DFT (r2SCAN) run on YRh6P4 (P-6m2) finished: formation energy = -0.98 eV per atom
DFT (r2SCAN) run on NbEuBa2O6 (C2/c, No. 15) finished: formation energy = -3.19 eV per atom